gallium nitride, pair made of a F interstitial defect and Li replacing Ga (F_i–Li_Ga), charge -2, spin 1/2, about Cs symmetry, nucleus: Ga with 4 N at 1.93 to 1.98 Å, 1.93 Å from the atom with the most spin, mean of 2 alike
functional: PBEsol on HSE06 geometries
e²qQ/h for ⁶⁹Ga: 18.5 MHz
local spin population from Voronoi analysis: -0.005 electrons

reaction NiCp(NO)* → Ni(cyclo[CCHCHCHCH])(NO)* + H* on Ni-terminated δ-Ni2Si(100) (axes b < a < c) precovered with 15.3 Si per nm², A = 1.05 nm²
functional: harmonic transition-state theory on rev-vdW-DF2
remark: this method missed its lab check on clean surfaces' barriers; a lower path, on which other bonds change too, may exist
log10 of the forward rate constant in s⁻¹ at 200 °C: -10.5
log10 of the forward rate constant in s⁻¹ at 300 °C: -6.4
log10 of the forward rate constant in s⁻¹ at 400 °C: -3.6
log10 of the probability of reaction per surface impingement from the gas at 300 °C: -2.2

Ge(110) surface with each topmost Ge atom bonded to one F atom, etch step (*Ge)GeF3 + HF(g) → *GeH + GeF4(g) (HF breaking the last Ge-Ge back bond; once the site has reacted with 2 F2), in-plane cell area of 1.36 nm²
functional: r²SCAN+rVV10
remark: its k-points omit Γ, so the gap may be too wide; may include the relief of strain in an etched pit; other bonds change too
calculated E_g (thin slab with surface states, after the step, any gaseous product desorbed): 2.04 eV

bare TiN(100) slab, one impact of a neutral 5 eV H atom, at normal incidence, trajectory 1.08 Å from the outermost N and 1.12 Å from Ti lying 0.2 Å below the top, 0 K substrate, depths referenced to the uppermost host atom, positive downward, negative above it
functional: r²SCAN molecular dynamics
remark: the total energy wasn't well conserved; one trajectory, not a mean; leaves out the loss to the electrons, which may be larger
E_k(projectile) at t = 13 fs: 0.45 eV
E_k(projectile) at t = 15.2 fs: 3.02 eV
E_k(projectile) at t = 19.7 fs: 3.86 eV
E_k(projectile) at t = 22 fs: 3.83 eV
E_k(projectile) at t = 24.3 fs: 3.92 eV
E_k(projectile) at t = 28.9 fs: 3.72 eV

amorphous SiO2 with an areal fluorine density of 4.1 atoms/nm², etch step (*O)3SiF + HF(g) + NH3(g) → (*O)2SiF2 + *OH + NH3(g) (HF breaking the Si-O back bond, with NH3 as the proton's relay), fourfold-coordinated Si, initially 1.56 Å from F and 1.61/1.62/1.64 Å from its O neighbors, 1.64 Å bond dissociates, 1.45 nm² simulation cell
functional: HSE06-D3(BJ)//r²SCAN+rVV10
remark: one edge is a state of the slab's back; one patch of a glass that a learned potential made; one site of one small amorphous model; the surface is metastable, as it has a lower form
calculated E_g of the thin slab before reaction, surface states included: 7.63 eV
energy of the highest occupied state of the initial slab, referenced to vacuum: -9.82 eV
vacuum-aligned LUMO level of the starting slab: -2.19 eV
calculated E_g (thin slab with surface states, after the step, any gaseous product desorbed): 7.66 eV
vacuum-referenced energy of the slab's highest occupied state after reaction and desorption of any volatile product: -9.86 eV
lowest unoccupied orbital energy ε_LUMO of the slab relative to E_vac (post-step, any volatile product removed): -2.20 eV

monoclinic (P21/c) ZrO2 with Sr on 3.12% of the cation sites and Mo on 3.12% of the cation sites, stress-free, one quasi-random Zr30SrMoO64 cell
functional: HSE06 on r²SCAN+rVV10 geometries
remark: not checked against measurements
calculated band gap (counting any defect levels): 3.03 eV

CuInP2S6-type monolayer of CuGaP2Se6 in its polar form, the polar form is taken with its dipole pointing up, in an applied vertical field D/ε0, positive upward, atoms held fixed, steps are vacuum above minus below, without the applied field's own drop
functional: LDA
remark: not checked against measurements
dipole potential step at E_ext = 2 V/nm: 1430.7 mV

bilayer of GaSe-type GaInTe2 (Te-In-Ga-Te from the bottom) on GaSe-type GaInTe2 (Te-Ga-In-Te from the bottom) in AbbA BccB stacking, stacking listed bottom to top, anions in uppercase
functional: HSE06 on r²SCAN+rVV10 geometries
remark: not checked against measurements
highest valence-band energy minus the top-side vacuum energy, at 0.15 of the way from the Γ point to the K point: -5.389 eV
fraction of the VBM state localized on layer 1 from the bottom: 48 %
fraction of the VBM state localized on layer 2 from the bottom: 52 %
zone-center conduction-band minimum (CBM) measured from the upper-surface vacuum level: -3.765 eV
layer-projected weight of the conduction band minimum (CBM) on layer 1 from the bottom: 53 %
layer-projected weight of the conduction band minimum (CBM) on layer 2 from the bottom: 47 %

a free-standing (100) film of 6 cation layers cut from antipolar orthorhombic (Pbca) ZrO2, indexed on a 10.1 × 5.3 × 5.1 Å cell, with 2 × (O replaced by NH) on each face per 27 Å² cell
functional: one-shot HSE06 on r²SCAN+rVV10 orbitals and geometries
remark: not checked against measurements; the bare film is only metastable
E(products) − E(reactants) per O replaced by NH when the bare slab reacts with NH3 and liberates H2O: 0.840 eV

OH-covered bixbyite In2O3(111), bridging OH site density 3.4 per nm², reaction O-H* + O-InCl2* → (O)2InCl* + HCl (later ligand exchange; following O-H* + InCl3 → O-InCl2* + HCl; the grafted In is bonded to one O and one OH of the surface), surface supercell of 1.78 nm²
functional: r²SCAN+rVV10
remark: not checked against measurements
net reaction energy to the desorbed, separated products: 2.66 eV
reaction energy to infinitely separated products (best site among those sampled): 2.27 eV
ΔE_r to the adsorbed product state, prior to desorption: 2.17 eV
product desorption energy: 0.49 eV

1T-hafnium disulfide (P-3m1), Ni interstitial defect (Ni_i), chemical potentials referenced to the elemental phases
functional: r²SCAN+rVV10 with HSE06 band edges
remark: a lower state may be missing; not checked against measurements
midgap formation energy: -0.07 eV
most stable charge state with the Fermi level at midgap: 0.00 e

MoP (P-6m2), Si migration by the vacancy mechanism, on P's site, paired with a vacancy of P
functional: RPBE on r²SCAN geometries
remark: not checked against measurements
E_b(solute–vacancy), with E_b > 0 for attraction: -0.02 eV

hydroxylated MgO(111) with 13.1 bridging OH groups per nm², band of the antisymmetric Hf-N stretch of N bonded to two C and Hf (mixed with the rock of CH3 bonded to N; one mode per cell) at the reacting site after the step O-H* + Hf(NMe2)4 → O-Hf(NMe2)3* + HNMe2, simulation cell of 0.9 nm²
functional: PBEsol
remark: the product may have lower forms
mean bond length ⟨r⟩ of the stretching bonds: 2.131 Å

cobalt disilicide (Fm-3m), solute Rh atoms, element-rich limits at μ_i = μ_i(pure element) or where a vacancy formation energy reaches zero, other compounds neglected
functional: optB86b-vdW on r²SCAN geometries
remark: not checked against measurements
equilibrium activation energy for diffusion by the interstitial mechanism, relative to its most stable site (Co-rich limit): 2.47 eV
equilibrium activation energy for diffusion by the interstitial mechanism, relative to its most stable site (Si-rich limit): 3.12 eV

4H-silicon carbide (P63mc), pair made of Cl replacing C and B replacing C (ClC–BC), 4H polytype, charge -1, spin 1/2, on the hexagonal site of C and the quasi-cubic site of C, about C1 symmetry, nucleus: Si with 4 C at 1.89 to 1.90 Å and 1 Si at 2.65 Å, 2.65 Å from the atom with the most spin
functional: r²SCAN on HSE06 geometries
local spin population from Voronoi analysis: 0.054 electrons

amorphous Ga-Zn-O with Ga:Zn = 2:1, Ga atom (bonded to 5 O; 3.95 Å from the defect) at interstitial H (charge +1; as a hydroxyl; nearest metals Zn at 2.4 Å, Ga at 2.4 Å, Ga at 2.5 Å, Zn at 2.6 Å and Ga at 2.7 Å)
functional: r2SCAN
remark: such values missed their lab check; a learned potential made the glass
quadrupole interaction constant C_Q of the ⁷¹Ga nucleus: 21.3 MHz
asymmetry parameter η of the electric field gradient tensor: 0.68

amorphous In-Ga-Zn oxide (In:Ga:Zn = 2:1:3), O atom (bonded to 1 In and 2 Ga; 3.28 Å from the defect) at interstitial H (charge +1; as a hydroxyl; nearest metals Zn at 2.4 Å, Zn at 2.5 Å, Zn at 2.6 Å, Ga at 2.9 Å and Zn at 3.2 Å)
functional: HSE06 on r²SCAN geometries
remark: such values missed their lab check; a learned potential made the glass; includes a lasting rearrangement of the glass
¹⁷O quadrupolar coupling constant C_Q: 4.58 MHz

amorphous Ga-Zn-O with Ga:Zn = 1:1, O atom (bonded to 1 Ga and 2 Zn at 1.82 to 1.96 Å), melt-quench model no. 4, without defects
functional: LAK on r²SCAN geometries
remark: such values missed their lab check; a learned potential made the glass
¹⁷O quadrupolar coupling constant C_Q: 4.61 MHz

amorphous In-Zn oxide (In:Zn = 1:3), O atom (bonded to 4 Zn; 3.46 Å from the defect) at an O vacancy holding one H (charge +1; as H on metal; the missing O was bonded to 4 Zn; nearest metals Zn at 1.9 Å, Zn at 2.0 Å, Zn at 2.1 Å, Zn at 2.7 Å and Zn at 3.4 Å)
functional: LAK on r²SCAN geometries
remark: such values missed their lab check; a learned potential made the glass
¹⁷O quadrupolar coupling constant C_Q: -1.75 MHz

product complex of the gas-phase ligand exchange Rh(C2H4)2(acac) + AlCl3 → Rh(C2H4)2Cl + Al(acac)Cl2, singlet; acac: acetylacetonate
functional: PBE0-D3(BJ)//ωB97X-D3(BJ)
remark: not checked against measurements
relative enthalpy ΔH at 298 K (isolated reactants taken as zero): -187.6 kJ/mol

H2O* → OH* + H* on Mo(321) precovered with 7.2 Br/nm², A = 1.11 nm²
functional: rev-vdW-DF2
remark: this method missed its lab check on clean surfaces' barriers; any barrier to entering the layer is left out
transition-state level on the energy profile, with the gas-phase reactant as zero: -0.17 eV

trimethyl gallium adsorbed on the bare (100) facet of NiO, adsorbed without dissociation, 0.73/nm²
functional: r²SCAN+rVV10
remark: not checked against measurements; no Hubbard U
electronic adsorption energy ΔE_ads, exothermic negative: -1.64 eV

S vacancy near the interface between amorphous SiO2 and monolayer MoS2, SiO2 on top, 1.5 Å into the 2D MoS2 monolayer from interface 2, 3 Mo nearest neighbours
functional: HSE06+D3(BJ)
remark: one site in one model; the defect moves or rebonds away from this site; includes a wider rearrangement of the stack; not converged with the cell's size; this method missed its lab check
offset ΔQ of the potential energy minima in the configuration coordinate diagram, +1/0: 2.5 amu^½ Å

hydroxylated (0001) surface of α-Al2O3 with a bridging OH density of 15.3 nm⁻², reaction O-AlEt2* + O3 → O-AlEt(CH2CH2-OOOH)* (oxidant's insertion; following O-H* + AlEt3 → O-AlEt2* + C2H6; the grafted Al is bonded to one O and one OH of the surface), surface supercell of 1.37 nm²
functional: rev-vdW-DF2//r²SCAN+rVV10
remark: not checked against measurements
overall reaction energy, from the separated reactants to the product: -2.05 eV
E(product, best site found) − E(separated reactants): -2.48 eV

second intermediate in the aqueous cleavage of the Si-Si bond of SiHF2-SiH3 (a cluster model of silicon) by F⁻ with NH4⁺, 3 further explicit waters, etchant at 1 mol/L, its parts already together, associative path; at this point: with the bond broken and a new group on the center
functional: ωB97M-V/SMD//B3LYP-D4
IAO partial charge of the central Si: 1.79 e
IAO partial charge of the leaving silicon atom: -0.25 e
Si-O WBO (newly formed bond): 0.57

Sb in place of one Si atom 2.3 Å below the Mo/Si-terminated tetragonal MoSi2(110) surface
functional: r²SCAN+rVV10 on rescaled rev-vdW-DF2 geometries
remark: the same calculation in rev-vdW-DF2 missed its lab check on pure metals
Sb-on-Si defect formation energy E_f (chemical potentials: gas-phase SbH3 − 3/2 H2 for Sb, elemental solid for Si): 0.81 eV
solute segregation energy (zero at the corresponding site 4.5 Å deep, negative where this site is more stable): 0.00 eV

clean β-Ga2O3(010) surface, band of the symmetric Si-C stretch of CH3 bonded to Si (one mode per cell) at the reacting site after the step SiMe3(NMe2) → SiMe3* + NMe2*, simulation cell of 1.4 nm²
functional: r²SCAN+rVV10
remark: such values missed their lab check in r2SCAN+rVV10; the product may have lower forms
harmonic frequency: 625 1/cm
ω_harm (D in place of H): 556 1/cm

the reaction CH3OH* → CH3* + OH* on Ru(0001) precovered with 0.6 cymene per nm², 1.59 nm² cell, cymene: p-cymene
functional: RPBE//rev-vdW-DF2
remark: not checked against measurements
surface reaction energy ΔE, each adsorbate in its own cell: -0.50 eV

vitreous TiSi2O6, one H2O molecule, solute at rest in its lowest-energy site in one amorphous cell, centred 2.46 Å from the nearest atom of the solute-free host, minimum solute–host separation r(H–O) = 2.10 Å
functional: r²SCAN+rVV10
remark: a learned potential made the glass; bonds of the glass change
rigid-host harmonic frequency ω of guest mode 7 (in descending order of frequency): 360 1/cm
rigid-host harmonic frequency ω of guest mode 8 (in descending order of frequency): 210 1/cm
rigid-host harmonic frequency ω of guest mode 9 (in descending order of frequency): 150 1/cm

amorphous Ga-Zn-O with Ga:Zn = 1:2, O atom (bonded to 1 Ga and 3 Zn at 1.87 to 2.15 Å) (the higher in coupling of 2 such), melt-quench model no. 5, without defects
functional: LAK on r²SCAN geometries
remark: such values missed their lab check; a learned potential made the glass
¹⁷O quadrupolar coupling constant C_Q: 2.15 MHz

amorphous In-Zn oxide (In:Zn = 1:5), O atom (neighbours Zn at 1.94 Å (which has 3 O), Zn at 1.98 Å (4 O), Zn at 2.05 Å (4 O), Zn at 2.25 Å (3 O); 2.91 Å from the defect) at an O vacancy (charge 0; the missing O was bonded to 1 In and 3 Zn; nearest metals Zn at 1.5 Å, Zn at 2.0 Å, Zn at 2.4 Å, In at 2.5 Å and Zn at 3.1 Å)
functional: r²SCAN ΔSCF
remark: not checked against measurements; a learned potential made the glass
O 1s core-level binding energy shift relative to the O average in the defect-free film: -0.36 eV

Se at the S position paired with a vacancy of S across the layer in a free-standing 2H-WS2 monolayer
functional: dielectric-dependent range-separated hybrid r²SCAN
remark: such values missed their lab check
transition level ε(0/1-) measured from the VBM: 2.29 eV
transition level ε(0/1-) measured down from the CBM: 0.64 eV
charge-state transition energy E(0/-1) on the absolute vacuum scale: -4.14 eV